First-principles data

Ru(0001) with 4.0×10¹⁴ Cl/cm² on its terrace, etch step *RuO + *Cl → RuOCl(g) (the Ru is an adatom, and takes Cl from the terrace), 1.01 nm² supercell | r²SCAN+rVV10 (remark: not checked against measurements; a structure isn't fully relaxed) | ΔE_reaction (product adsorbed, most stable form found): -0.56 eV
InP (F-43m) with Mg on 6.25% of the In sites (1.2×10²¹ cm⁻³), periodic array of neutral dopants, at the undoped r2SCAN+rVV10 lattice | r2SCAN (remark: not checked against measurements) | spin-orbit correction to the Fermi level's depth below the valence band maximum of the undoped host with rigid bands at the same hole density: 0.029 eV
Al–ligand bond scission in Al(CH3CH(CH2)CH3)Cl* yielding AlCl* and CH3CH(CH2)CH3* on the Al/Co-terminated (110) surface of CoAl | rev-vdW-DF2 | length of the breaking Al-C bond in the transition state: 2.43 Å | magnitude of the imaginary vibrational wavenumber at the saddle point, slab kept rigid: 88 cm⁻¹ | total net Bader charge of the adsorbed species in the TS geometry: 0.42 e | zero-point energy correction to the forward activation energy: -0.03 eV
bare Cu(111) surface, C atom (bonded to 3 H and C) of intact adsorbed EtCOOH, adsorption density 1.14 nm⁻² | PBEsol ΔSCF on r²SCAN+rVV10 geometries (remark: not checked against measurements; the hole is probably overscreened in this small cell; a charge-transfer final state, so the main line may lie higher) | C 1s binding energy shift relative to C bonded to 3 H and C in gas-phase propionic acid, after adding the work function of the adsorbate-free surface: -0.20 eV